interstitial H atom near the interface of a HfO<sub>2</sub> layer on Ge(001), 0.4 Å into the Ge from interface 2, the lower (001) face of Ge against HfO2, bonded to 1 O at charge +1, bonded to 1 O at charge -1, Fermi level at the VBM of Ge, against H2 molecules by HISS (remark: one site in one model; its rebonding leaves an atom further out short of a bond; not checked against measurements) → formation energy for a defect charge of 0 1.73 eV